{"formula": "AgNbTaCl12", "sg": "P1", "xc": "LDA", "alloy formation enthalpy from the P-1 parent compounds Ta2AgCl12 and Nb2AgCl12 [meV per atom]": 0.004}